Computed values

Ba2P2S6 (#14), point defect V_P / r2SCAN+rVV10 with HSE06 band edges / emission bandwidth at 300 K for electron capture by a center of charge 0: 0.52 eV
Ga4AsP3 (P-43m), interstitial H, in the growth that favours it most / r2SCAN with HSE06 band edges / formation energy E_f of the defect with charge +1 for a Fermi level at the top of the valence band: 1.19 eV / formation energy E_f of the defect with charge 0 for a Fermi level at the top of the valence band: 2.92 eV / formation energy E_f of the defect with charge -1 for a Fermi level at the top of the valence band: 3.41 eV
strontium magnesium tungsten oxide Sr2MgWO6 (#87), point defect Mg_Sr / r2SCAN with HSE06 band edges (remark: further charges may be stable) / trap level Et − Ev (+2/0): 0.82 eV / trap depth Ec − Et (+2/0): 3.63 eV
zinc platinum chloride ZnPtCl6 (#5) / r2SCAN+rVV10 / exfoliation energy (E_exf): 13.1 meV/Å² / E_exf per atom: 52 meV atom⁻¹ / depth of the monolayer valence band maximum below the vacuum level: 7.88 eV
bulk 2H-MoS2, vacancy-mediated chlorine diffusion on the sulfur sublattice, singly positive / r²SCAN (remark: In r2SCAN, at the highest saddle, a mostly empty level lies below the host's valence edge, so the defect may not quite hold this charge there; this method missed its lab check) / migration energy within the (0 0 1) plane: 2.83 eV
chromium iridium boride Cr2IrB2 (#58), (100)-oriented surface, top layer Cr, then IrB2 / r²SCAN / vacuum work function: 4.7 eV
PtSi3P2(20-3) slab (#1), top layer PtSi2P, then SiP, from the bulk band edges / HSE / CBM depth below vacuum: 4.3 eV
KNbH2Cl8 (#2) / r2SCAN+rVV10 / energy above the hull (EAH): 8 meV atom⁻¹ / atomization energy per atom: 3.31 eV per atom / crystallographic density Dx: 2.41 g/cm^3